Computed values

crystal	space group	case	functional	remark	ΔH<sub>f</sub> (E<sub>F</sub> = E<sub>VBM</sub> + E<sub>g</sub>/2) [eV]	stable charge state q at midgap E<sub>F</sub> [e]
ordered Hf<sub>0.5</sub>Zr<sub>0.5</sub>O<sub>2</sub>	P2<sub>1</sub>, no. 4	K<sub>Hf</sub> center, ordered alloy, elemental reference states for all atomic chemical potentials	rev-vdW-DF2 with HSE06 band edges	not checked against measurements	7.73	-3